DFT results

amorphous indium-gallium oxide (2:1 In:Ga), In atom (bonded to 5 O; 3.71 Å from the defect) at interstitial H (charge -1; as H on metal; nearest metals In at 1.9 Å, In at 1.9 Å, Ga at 2.3 Å, In at 3.2 Å and Ga at 3.3 Å); HSE06 on r2SCAN geometries (remark: such values missed their lab check, which had only other elements; a learned potential made the glass; usually not the lowest form at this charge); ¹¹⁵In NMR quadrupolar coupling parameter C_Q -157 MHz
amorphous indium-zinc oxide (5:1 In:Zn), In atom (bonded to 6 O; 2.74 Å from the defect) at an O vacancy holding one H (charge +1; as H on metal; the missing O was bonded to 4 In; nearest metals In at 2.0 Å, In at 2.4 Å, In at 2.5 Å, In at 2.7 Å and Zn at 3.1 Å); r²SCAN (remark: such values missed their lab check, which had only other elements; a learned potential made the glass); ¹¹⁵In NMR quadrupolar coupling parameter C_Q 262 MHz; asymmetry parameter of the nuclear quadrupole interaction 0.59
amorphous indium-zinc oxide (2:1 In:Zn), In atom (bonded to 5 O at 2.08 to 2.19 Å), no defects, quench #8; r²SCAN (remark: such values missed their lab check, which had only other elements; a learned potential made the glass); ¹¹⁵In NMR quadrupolar coupling parameter C_Q -161 MHz; asymmetry parameter of the nuclear quadrupole interaction 0.35
non-crystalline In–Ga–Zn oxide with [In]:[Ga]:[Zn] = 10:1:1, In atom (bonded to 5 O; to 6 O without the defect; 1.91 Å from the defect) at an O vacancy with one H 3.1 Å away (charge -1; as H on metal; the missing O was bonded to 4 In; the metals nearest to the vacant site are In at 1.7 Å, In at 1.9 Å, In at 2.2 Å, In at 3.1 Å and In at 3.7 Å); HSE06 on r2SCAN geometries (remark: such values missed their lab check, which had only other elements; a learned potential made the glass; it may ionize in a larger cell; metals trap two of the electrons, and in HSE06 such forms are almost never as stable as charge +1); ¹¹⁵In NMR quadrupolar coupling parameter C_Q -259 MHz
amorphous indium-gallium oxide (1:1 In:Ga), In atom (bonded to 5 O; 3.27 Å from the defect) at interstitial H (charge -1; as H on metal; nearest metals Ga at 1.7 Å, Ga at 2.0 Å, In at 3.1 Å, In at 3.1 Å and In at 3.3 Å); HSE06 on r2SCAN geometries (remark: such values missed their lab check, which had only other elements; a learned potential made the glass; usually not the lowest form at this charge); ¹¹⁵In NMR quadrupolar coupling parameter C_Q 137 MHz
non-crystalline In–Ga–Zn oxide with [In]:[Ga]:[Zn] = 5:1:3, In atom (bonded to 5 O at 2.05 to 2.21 Å), no defects, quench #6; r²SCAN (remark: such values missed their lab check, which had only other elements; a learned potential made the glass); ¹¹⁵In NMR quadrupolar coupling parameter C_Q -178 MHz; asymmetry parameter of the nuclear quadrupole interaction 0.62
amorphous indium-gallium oxide (1:2 In:Ga), In atom (with a share of the trapped electrons; neighbours O at 2.15, 2.21, 2.28 and 2.63 Å; nearest metal In at 2.77 Å; 3.51 Å from the defect) at interstitial H (charge -1; as a hydroxyl; nearest metals Ga at 2.4 Å, Ga at 2.4 Å, Ga at 2.5 Å, Ga at 2.7 Å and In at 2.9 Å); HSE06 on r2SCAN geometries (remark: such values missed their lab check, which had only other elements; a learned potential made the glass; metals trap two of the electrons, and in HSE06 such forms are almost never as stable as charge +1; includes a lasting rearrangement of the glass); ¹¹⁵In NMR quadrupolar coupling parameter C_Q -443 MHz; asymmetry parameter of the nuclear quadrupole interaction 0.33
amorphous In-Zn oxide (In:Zn = 1:1), In atom (bonded to 5 O; 2.72 Å from the defect) at interstitial H (charge +1; as a hydroxyl; nearest metals Zn at 2.5 Å, Zn at 2.5 Å, Zn at 2.5 Å, In at 2.7 Å and In at 2.8 Å); r²SCAN (remark: such values missed their lab check, which had only other elements; a learned potential made the glass; includes a lasting rearrangement of the glass); ¹¹⁵In NMR quadrupolar coupling parameter C_Q 201 MHz; asymmetry parameter of the nuclear quadrupole interaction 0.53
In2O3 in the amorphous phase, In atom (bonded to 6 O at 2.07 to 2.52 Å), no defects, quench #6; r²SCAN (remark: such values missed their lab check, which had only other elements; a learned potential made the glass); ¹¹⁵In NMR quadrupolar coupling parameter C_Q 158 MHz; asymmetry parameter of the nuclear quadrupole interaction 0.20
amorphous In-Ga-Zn oxide (In:Ga:Zn = 3:1:1), In atom (bonded to 6 O at 2.13 to 2.27 Å), defect-free, quenched sample 5; HSE06 on r2SCAN geometries (remark: such values missed their lab check, which had only other elements; a learned potential made the glass); ¹¹⁵In NMR quadrupolar coupling parameter C_Q -128 MHz
non-crystalline In–Ga–Zn oxide with [In]:[Ga]:[Zn] = 3:2:1, In atom (bonded to 5 O at 2.10 to 2.25 Å), no defects, quench #7; r²SCAN (remark: such values missed their lab check, which had only other elements; a learned potential made the glass); ¹¹⁵In NMR quadrupolar coupling parameter C_Q 246 MHz; asymmetry parameter of the nuclear quadrupole interaction 0.51
amorphous In-Ga-Zn oxide (In:Ga:Zn = 2:3:1), In atom (bonded to 5 O; to 6 O without the defect; 2.46 Å from the defect) at interstitial H (charge -1; as H on metal; nearest metals In at 1.8 Å, Ga at 1.9 Å, In at 2.5 Å, Zn at 2.6 Å and In at 3.2 Å); r²SCAN (remark: such values missed their lab check, which had only other elements; a learned potential made the glass; usually not the lowest form at this charge); ¹¹⁵In NMR quadrupolar coupling parameter C_Q -65 MHz; asymmetry parameter of the nuclear quadrupole interaction 0.71
non-crystalline In–Ga–Zn oxide with [In]:[Ga]:[Zn] = 2:1:2, In atom (bonded to 4 O; to 6 O without the defect; 2.84 Å from the defect) at an O vacancy holding one H (charge -1; as H on metal; the missing O was bonded to 2 In and 1 Ga; nearest metals Ga at 1.6 Å, In at 1.6 Å, In at 2.8 Å, Ga at 3.2 Å and Zn at 3.5 Å); HSE06 on r2SCAN geometries (remark: such values missed their lab check, which had only other elements; a learned potential made the glass; it may ionize in a larger cell; metals trap two of the electrons, and in HSE06 such forms are almost never as stable as charge +1); ¹¹⁵In NMR quadrupolar coupling parameter C_Q 325 MHz
amorphous indium-zinc oxide (1:5 In:Zn), In atom (with a share of the trapped electrons; neighbours O at 2.16, 2.18, 2.18 and 2.29 Å; nearest metal Zn at 2.65 Å; 2.1 Å from the defect) at an O vacancy holding one H (charge -1; as H on metal; the missing O was bonded to 1 In and 3 Zn; nearest metals Zn at 1.6 Å, Zn at 1.9 Å, In at 2.1 Å, Zn at 2.5 Å and Zn at 3.1 Å); HSE06 on r2SCAN geometries (remark: such values missed their lab check, which had only other elements; a learned potential made the glass; it may ionize in a larger cell; metals trap two of the electrons, and in HSE06 such forms are almost never as stable as charge +1); ¹¹⁵In NMR quadrupolar coupling parameter C_Q -214 MHz; asymmetry parameter of the nuclear quadrupole interaction 0.29
amorphous In-Ga-Zn oxide (In:Ga:Zn = 4:1:1), In atom (with a share of the trapped electrons; neighbours O at 2.09, 2.13 and 2.16 Å; nearest metal In at 2.85 Å; 2.69 Å from the defect) at interstitial H (charge -1; as a hydroxyl; nearest metals Ga at 2.4 Å, In at 2.7 Å, In at 2.7 Å, In at 2.9 Å and In at 3.1 Å); LAK on r2SCAN geometries (remark: such values missed their lab check, which had only other elements; a learned potential made the glass; metals trap two of the electrons, and in HSE06 such forms are almost never as stable as charge +1; includes a lasting rearrangement of the glass); ¹¹⁵In NMR quadrupolar coupling parameter C_Q -325 MHz; asymmetry parameter of the nuclear quadrupole interaction 0.55
non-crystalline In–Ga–Zn oxide with [In]:[Ga]:[Zn] = 1:4:1, In atom (bonded to 5 O; 2.41 Å from the defect) at interstitial H (charge -1; as a hydroxyl; nearest metals Ga at 2.4 Å, In at 2.4 Å, Ga at 2.5 Å, Zn at 2.6 Å and Ga at 2.7 Å); r²SCAN (remark: such values missed their lab check, which had only other elements; a learned potential made the glass; metals trap two of the electrons, and in HSE06 such forms are almost never as stable as charge +1); ¹¹⁵In NMR quadrupolar coupling parameter C_Q 217 MHz; asymmetry parameter of the nuclear quadrupole interaction 0.75
amorphous indium-gallium oxide (3:1 In:Ga), In atom (bonded to 6 O; 2.52 Å from the defect) at interstitial H (charge -1; as a hydroxyl; nearest metals In at 2.5 Å, Ga at 2.7 Å, In at 2.8 Å, In at 2.8 Å and In at 3.1 Å); LAK on r2SCAN geometries (remark: such values missed their lab check, which had only other elements; a learned potential made the glass; metals trap two of the electrons, and in HSE06 such forms are almost never as stable as charge +1); ¹¹⁵In NMR quadrupolar coupling parameter C_Q -267 MHz
amorphous indium-zinc oxide (1:2 In:Zn), In atom (bonded to 5 O at 2.07 to 2.20 Å), no defects, quench #4; HSE06 on r2SCAN geometries (remark: such values missed their lab check, which had only other elements; a learned potential made the glass); ¹¹⁵In NMR quadrupolar coupling parameter C_Q -224 MHz